Computed values

SCAN+rVV10 gives MgZnO2 (space group P4/mmm) (+0.5% uniaxial strain along [110]) an energy relative to the unstrained cell of 0.164 meV/atom and a uniaxial stress, positive in tension of 1.133 GPa. DFT (PBEsol) predicts that potassium azide (space group No. 166) (sheared by +4.5% between the [1-100] and [11-20] axes) has an energy relative to the unstrained cell of 0.759 meV/atom and a shear stress of 0.268 GPa. PET-OMAD-S (machine-learned potential) gives Ga2AlN2P (space group P3m1) (+2% biaxial strain in the (11-20) plane, other dimensions held) an energy relative to the unstrained cell of 10.64 meV/atom and a mean in-plane stress, positive in tension of 5.936 GPa. DFT (r2SCAN) predicts that RbIn4I5 (space group No. 87) (+1.5% isotropic strain within the (001) plane) has an energy relative to the unstrained cell of 2.182 meV/atom and a mean in-plane stress, positive in tension of 0.502 GPa. PET-OMAD-S (machine-learned potential) predicts that InAl2BN4 (space group P-42m) (+2.4% uniaxial strain along [001]) has an energy relative to the unstrained cell of 3.708 meV/atom and a uniaxial stress, positive in tension of 5.205 GPa. vdW-DF3-opt1 predicts that ordered Cs1.5Rb0.5Te (space group No. 115) (+1.5% isotropic strain within the (001) plane) has an energy relative to the unstrained cell of 1.426 meV/atom and a mean in-plane stress, positive in tension of 0.280 GPa. EAM (force field) gives B19 TiAu (space group Pmma) (-2% biaxial strain in the (100) plane) an energy relative to the unstrained cell of 8.767 meV/atom and a mean in-plane stress, positive in tension of -4.188 GPa. GFN1-xTB (tight binding) gives GaAl3P3Sb (space group Cm) (-3% uniaxial strain along [010], other dimensions held) an energy relative to the unstrained cell of 8.113 meV/atom and a uniaxial stress, positive in tension of -3.987 GPa.